DFT results

We ran PBEsol on rhombohedral HgZnSeTe (space group R3m, No. 160) and found that its lowest optical phonon at the zone centre (negative if imaginary) is 29.64 cm⁻¹.

We ran PBE+U on KMnVF6 (space group Imma) and found that its volume is 17 Å³/atom.

When trigonal Li2CuClBr2 (space group P3m1, No. 156) is calculated with LDA, the volume is 18 Å³/atom.

When trigonal Hf2TiSe6 (space group P-3m1, No. 164) is calculated with r²SCAN+rVV10, the volume is 24 Å³/atom.